Simulation summary

Task: estimate the PBEsol result for trigonal LiCrS₂ (No. 164).
Answer: volumetric mass density 3.44 g/cc
In experiments on it, the density is 3.26 g/cm³ (ordered NiAs type, X-ray density, X-ray diffraction).